- the gas-phase dissociative ionization e⁻ + LaCl2(NCO) → LaCl(NCO)⁺ + Cl + 2 e⁻: ωB97M-V//ωB97X-D3(BJ) (remark: not checked against measurements) thermochemical reaction threshold ΔE(0 K) 11.13 eV
- monoclinic Hf0.5Zr0.5O2, space group P21/c, with La on 12.5% and W on 6.25% of cation sites, zero pressure, one Hf13Zr13La4W2O64 SQS: r²SCAN+rVV10 (remark: the monoclinic phase is strongly distorted) ρ 7.774 g/cm^3, effective frequency of the polar phonons 243 cm-1
- reaction of CH3C(O)OOH with GeH2(OH)(SiH3) in water to give CH3COOH and GeH2(OH)(OSiH3), 1 M undissociated species in pure water, implicit solvent only: LC-ωPBE-D3(BJ)/SMD//B3LYP-D4 (remark: checked against only a few measurements) ΔG_rxn at 25 °C -448.9 kJ/mol
- F solute at the Σ9 (221)[1-10] STGB in fcc Rh, on Rh sites, solute coverage 1.15 atoms/nm²: r²SCAN + Landauer transport (remark: this method missed its lab check on pure metals' clean boundaries; may not be converged) excess specific resistance relative to the clean boundary 0.027 fΩ m², Sharvin-corrected specific resistance 0.431 fΩ m², average electron reflection coefficient 49.3 %, Landauer G/A 1.144 ×10¹⁵ S/m²
- 1,3-dimethylimidazol-2-ylidene adsorbed on bare Cu2O(111), coverage 0.81 per nm², reacted: C5H8N2O (with O from the surface, unbound): r²SCAN+rVV10 (remark: other products may be lower) E_ads for reactive adsorption from the gas phase (negative if exothermic) -2.87 eV
- gaseous Ni(CO)3(CNMe), name: tricarbonyl(methyl isocyanide)nickel: binary-encounter-Bethe (BEB) theory on Hartree-Fock orbitals with an ωB97M-V threshold (remark: not checked against measurements; its ionization threshold is unsure; Hartree-Fock's electronic state may differ from DFT's) electron-impact total ionization cross section (TICS) at 50 eV 13.7 Å², electron-impact total ionization cross section (TICS) at 70 eV 15.7 Å², electron-impact total ionization cross section (TICS) at 100 eV 16.4 Å², electron-impact total ionization cross section (TICS) at 200 eV 14.6 Å², electron-impact total ionization cross section (TICS) at 500 eV 9.55 Å², electron-impact total ionization cross section (TICS) at 1000 eV 6.08 Å²
- O-vacancy defect near the interface between Al2O3 and Al0.25Ga0.75N(0001), interface 2 between Al0.25Ga0.75N (N face, (000-1)) and amorphous Al2O3, 1.1 Å into the Al2O3, 3 Al nearest neighbours, E_F at VBM (Al0.25Ga0.75N), with respect to O2 molecules: r2SCAN (remark: one site in one model; a nearby site is lower; a lower state of another sort isn't counted; a lower structure may be missing; not checked against measurements) E^f (q = +2) 3.90 eV
- interstitial Tl in a-SiN:H with 20 at.% H, total cell charge +1, mean over cells of the lowest-energy site: r2SCAN (remark: this method missed its lab check; the glass is a bond-switching model; the guest binds to a flaw of the glass in some cells) NN distance around Tl 2.58 Å
- CaCu5-type SrCu5 (space group P6/mmm): RPBE (remark: not checked against measurements) squared Drude plasma frequency (ħω_p)² along a 22.0 eV², ħ²ω_p² (Drude, E ∥ c) 53.6 eV²
- Mn:HfO2 in the non-polar Pbcn phase, with Mn on 3.12% of cation sites and compensating V_O on 1.56% of O sites, zero pressure, one Hf31MnO63 SQS: PBEsol (remark: not checked against measurements) shortest cell edge in the pseudocubic setting 4.907 Å, intermediate pseudocubic lattice parameter 5.203 Å, largest of the three pseudocubic cell lengths 5.705 Å
- the reaction cyclo[CCHCHCHCH]* → cyclo[CCCHCHCH]* + H* on Mo(111): optB88-vdW//rev-vdW-DF2 (remark: not checked against measurements) reaction energy E_rxn, non-interacting separate adsorbates -0.61 eV
- electron-impact ion-pair formation from gas-phase In(SiH3)2 yielding In(SiH3)⁺ and SiH3⁻: r²SCAN-D4//ωB97X-D3(BJ) (remark: not checked against measurements) thermochemical reaction threshold ΔE(0 K) 7.11 eV
- gaseous InCpCl2, name: dichloro(cyclopentadienyl)indium: ωB97M-V without VV10//ωB97X-D3(BJ) molecular dipole moment 2.98 D
- Al at the Mo(110)/β-Si3N4(0001) coincidence interface, one solute atom per 1.05 nm², with Si3N4 strained 3.6% and 1.5% to fit a 15:2 surface-cell match at 19.5° rotation: r2SCAN (remark: not checked against measurements; an idealized interface, with no sites tried inside the Si3N4; the fracture surfaces are metastable; may not be fully relaxed) fracture-surface segregation energy of a solute in Mo, from a bulk substitutional site to the Mo fracture surface, negative if bound -0.81 eV
- MgO (space group Fm-3m), recoiling O atom, bonded to 6 Mg, 184-atom cell at 0 K, kicked about 3° off [110], 44° from pointing at a bonded neighbour, on a line that passes 0.2 Å from the O atom 3.0 Å ahead: r²SCAN molecular dynamics maximum kinetic energy of any atom other than the PKA at a recoil energy of 11.9 eV 1.6 eV, maximum kinetic energy of any atom other than the PKA at a recoil energy of 17.2 eV 2.9 eV, maximum kinetic energy of any atom other than the PKA at a recoil energy of 18.8 eV 3.1 eV, maximum kinetic energy of any atom other than the PKA at a recoil energy of 20.6 eV 3.2 eV
- aqueous oxidation of the Si-Si bond of SiH(OH)-SiH2 in the ring SiH(OH)(SiH2)3 (a cluster model of amorphous silicon) by HO2⁻, 3 more waters included explicitly, 1 mol dm⁻³ etchant, oxidation proceeds stepwise: ωB97M-V/SMD//B3LYP-D4 (remark: this method missed its lab check) activation free energy at 25 °C (largest rise from the reactants or any earlier minimum) 20.2 kJ/mol, log₁₀(k_TST/s⁻¹) per bond (25 °C, [etchant] = 1 M) 9.3
- monoclinic HfO2, substitutional tungsten impurity at the hafnium site: HSE06 nearest-neighbour W–O distance, charge state -1 2.04 Å, Δr(W) from the lattice site, q = -1 0.11 Å, nearest-neighbour W–O distance, charge state -2 2.03 Å, Δr(W) from the lattice site, q = -2 0.47 Å
- Mo-substitutional N in freestanding ML MoSi2N4: dielectric-dependent range-separated hybrid r²SCAN (remark: such values missed their lab check) (1+/0) thermodynamic transition level above the valence band edge 0.58 eV, (1+/0) thermodynamic transition level below the conduction band edge 2.27 eV, ε(+1/0) vs. vacuum -5.45 eV, (0/1-) thermodynamic transition level above the valence band edge 1.61 eV, (0/1-) thermodynamic transition level below the conduction band edge 1.24 eV, ε(0/-1) vs. vacuum -4.42 eV
- a-SiO2 with a surface OH coverage of 4.1 per nm², reaction [C4H12NSi]* + Ru(C6H6)(chd) → [C4H12NSi]Ru(C6H6)* + chd (Ru(C6H6)(chd) = (benzene)(1,3-cyclohexadiene)ruthenium) at a full inhibitor layer of bis(dimethylamino)dimethylsilane (bound by SiMe2(NMe2)2 + H* → SiC4H12N* + C2H7N; 2.1 per nm²), lateral cell area 1.45 nm², under 10 Pa of gas: transition-state theory on HSE06-D3(BJ)//r²SCAN+rVV10 (remark: not checked against measurements; from a constrained structure, not a true saddle; one patch of a glass that a learned potential made; the separated products may be too high; the slab has a lower form; the true top may be higher; with estimated vibrations) log₁₀ of the net reaction rate per surface site (s⁻¹) at 150 °C, side reactions ignored -33.8, log₁₀ of the net reaction rate per surface site (s⁻¹) at 250 °C, side reactions ignored -27.6, log₁₀ of the net reaction rate per surface site (s⁻¹) at 350 °C, side reactions ignored -23.4
- *CHOH → *COH + *H on the Al/Rh-terminated RhAl(110) facet: harmonic transition-state theory on r²SCAN+rVV10//rev-vdW-DF2 (remark: the same calculation in rev-vdW-DF2 missed its lab check on barriers) log10 k_fwd (s⁻¹) at 200 °C 7.6, log10 k_fwd (s⁻¹) at 300 °C 8.5, log10 k_fwd (s⁻¹) at 400 °C 9.2, log10 of the reverse reaction rate per site in s⁻¹ at unit coverages and 300 °C 4.6
- Mg_5 cluster on graphene, energetically best arrangement flat on the substrate: r²SCAN+rVV10 shortest Mg-Mg distance in the cluster 3.00 Å, nearest-neighbour distance to surface C 2.86 Å, cluster-projected net spin moment, Hirshfeld scheme 0.7 μB, energy to detach the cluster from the support with its shape held frozen (positive if bound) 1.10 eV
- t-phase ZrO2 (P42/nmc) with 6.25% Pb (cation-site basis) and 3.12% compensating O vacancies (O-site basis), zero pressure, one Zr30Pb2O62 SQS: HSE06 (remark: not checked against measurements; the tetragonal cell is distorted, and is tetragonal only on average) orientationally averaged ε_∞ 4.80
- Ge, arsenic on a lattice site, charge state +1, free-carrier scattering neglected: r²SCAN + T-matrix and Boltzmann transport (remark: this method missed its lab check on dopants that give free carriers) defect concentration n_d that lowers κ_L by 10% at 300 K 3.1e+20 cm⁻³
- amorphous In-Ga-Zn-O (In:Ga:Zn = 2:1:1), Zn atom (bonded to 4 O; 3.68 Å from the defect) at an O vacancy holding two H (charge +2; as one H on metal and a hydroxyl; the missing O was bonded to 4 In; nearest metals In at 2.0 Å, In at 2.3 Å, In at 2.4 Å, In at 2.7 Å and In at 3.6 Å): LAK on r²SCAN geometries (remark: such values missed their lab check; a learned potential made the glass) C_Q(⁶⁷Zn) -15.3 MHz